According to rev-vdW-DF2, the reaction NH3* → NH2* + H* on Mo(110) precovered with 2.3 (Cp) per nm² (1.75 nm² cell) (remark: this method missed its lab check on clean surfaces' barriers) has an activation barrier from the adsorbed reactant of 0.65 eV and a reverse activation barrier from the separately adsorbed products of 1.61 eV.
At the RPBE//rev-vdW-DF2 level, the reaction CO2* → CO* + O* on Ru(0001) precovered with 9.8 O per nm² (1.02 nm² cell) shows an activation barrier from the adsorbed reactant of 1.42 eV, a reverse activation barrier from the separately adsorbed products of 1.27 eV and an energy of the transition state relative to the gas-phase reactant of 1.49 eV.
According to r2SCAN+rVV10//rev-vdW-DF2, CH3OH* → CH2OH* + H* on Al/Ir-terminated IrAl(110) (remark: the same calculation in rev-vdW-DF2 missed its lab check) has an activation barrier from the adsorbed reactant of 0.74 eV and an energy of the transition state relative to the gas-phase reactant of -0.12 eV.
According to r2SCAN+rVV10//rev-vdW-DF2, SiH3SiH2SiH2* dissociation into SiH3SiH2* and SiH2* on the Co/Si-terminated CoSi(100) surface (remark: the same calculation in rev-vdW-DF2 missed its lab check; an adsorbate has partly split; only an estimate, as no saddle converged; the slab's lower magnetic state isn't used) has an activation barrier from the adsorbed reactant of 0.67 eV.
According to rev-vdW-DF2, the reaction Co(CH3N(CH3)CH2CHN(CH3)CH3)* → Co* + CH3N(CH3)CH2CHN(CH3)CH3* on Al/Co-terminated CoAl(110) (remark: this method missed its lab check) has an activation barrier from the adsorbed reactant of 1.32 eV.
At the r2SCAN+rVV10//rev-vdW-DF2 level, the reaction SiClI2* → SiClI* + I* on Si-terminated hexagonal MoSi2(10-11) (remark: the same calculation in rev-vdW-DF2 missed its lab check; the surface itself rearranges) shows an activation barrier from the adsorbed reactant of 0.11 eV.
At the optB88-vdW//rev-vdW-DF2 level, the reaction Mo((CH3)3CN)2(N(CH3)2)2(NH)* → Mo((CH3)3CN)2(N(CH3)2)(NH)* + N(CH3)2* on Mo/N-terminated β-Mo2N(001) (remark: the same calculation in rev-vdW-DF2 missed its lab check) shows an activation barrier from the adsorbed reactant of 0.49 eV.
According to optB88-vdW//rev-vdW-DF2, cyclo[C(CH2CH3)CH2CH2CH2CH](ads) → cyclo[C(CH2CH3)CH2CH2CHCH](ads) + H(ads) over Si-terminated CoSi2 (111) (remark: the same calculation in rev-vdW-DF2 missed its lab check) has an activation barrier from the adsorbed reactant of 0.95 eV and an energy of the transition state relative to the gas-phase reactant of 0.12 eV.
At the optB88-vdW//rev-vdW-DF2 level, the reaction RuCl* → Ru* + Cl* on Al-terminated RuAl(100) precovered with 5.6 CH3 per nm² (simulation cell of 1.07 nm² in the surface plane) (remark: the same calculation in rev-vdW-DF2 missed its lab check on clean surfaces' barriers) shows an activation barrier from the adsorbed reactant of 0.06 eV, a reverse activation barrier from the separately adsorbed products of 0.28 eV and an energy of the transition state less that on the clean surface, both relative to the gas of 0.12 eV.
According to rev-vdW-DF2, SiCl3I* → SiCl3* + I* on Ni/Si-terminated NiSi(111) (remark: this method missed its lab check) has an activation barrier from the adsorbed reactant of 0.43 eV and an energy of the transition state relative to the gas-phase reactant of -0.14 eV.
At the optB88-vdW//rev-vdW-DF2 level, the reaction Ti(HBr)N* → TiN* + HBr* on N/Ti-terminated TiN(100) (remark: the same calculation in rev-vdW-DF2 missed its lab check; freeing the products takes more than this barrier; only an estimate, as no saddle converged; a reactant or product has no intact minimum) shows an activation barrier from the adsorbed reactant of 0.20 eV.
At the optB88-vdW//rev-vdW-DF2 level, splitting of chemisorbed HCO into adsorbed CO and a hydrogen adatom on Si-terminated Mo3Si(110) (remark: the same calculation in rev-vdW-DF2 missed its lab check; the saddle is mainly another motion than the bond's breaking) shows an activation barrier from the adsorbed reactant of 0.48 eV.
At the rev-vdW-DF2 level, CHCHCHCHC* dissociation into CHCHCHC* and CH* on the Al/Rh-terminated RhAl(110) surface (remark: this method missed its lab check) shows an activation barrier from the adsorbed reactant of 1.54 eV.
According to rev-vdW-DF2, the elementary step BF3* + * → BF2* + F* on Rh(211) (remark: this method missed its lab check) has an activation barrier from the adsorbed reactant of 0.66 eV and an energy of the transition state relative to the gas-phase reactant of 0.40 eV.
At the RPBE//rev-vdW-DF2 level, the elementary step CH2CHCH2* + * → CH2CHCH* + H* on Co(0001) shows an activation barrier from the adsorbed reactant of 0.61 eV.
At the RPBE//rev-vdW-DF2 level, the elementary step SiCH3* + * → CH3* + Si* on W(110) shows an activation barrier from the adsorbed reactant of 1.41 eV.